Calculated properties

At the LDA level, IrAuCs2Cl6 in Fm-3m (remark: doubtful: it includes the strain energy of another functional's geometry) shows a formation energy of -1.29 eV/atom.

According to HSE03, MoLiKO4 in I-4 (remark: doubtful) has a mean electron effective mass of 2.83 m_e.

According to DSH, C3ClN in P21/m (P = 1.5 GPa) has a computed band gap of 6.26 eV.

At the PET-OMat-S (machine-learned potential) level, IrFe3N in Pm-3m shows a longitudinal speed of sound in a polycrystal of 4.745 km/s, a transverse speed of sound in a polycrystal of 2.413 km/s and an elastic Debye temperature of 358.0 K.

According to vdW-DF-cx, Ta2ReS2Se4 in P3m1 has a density of states within about 0.2 eV of the Fermi level of 0.723 states/eV per atom.

At the PBEsol level, Cu4GeTe5 in R-3m shows a shear modulus (Hill average) of 30.46 GPa, a Young's modulus (Hill average) of 81.11 GPa, an elastic constant C11 of 118.4 GPa, an elastic constant C12 of 56.22 GPa, an elastic constant C13 of 66.04 GPa and an elastic constant C33 of 108.8 GPa.

According to v2-sregTM, DyCd3 in I4/mmm (remark: doubtful: the cells may differ in a second way, such as a distortion that only some of them made, so their differences needn't come from the stated change) has a largest spin moment on one atom of 4.600 μB.

According to PBEsol, Ni6NbGe6 in P6/mmm has a formation energy of -0.37 eV/atom.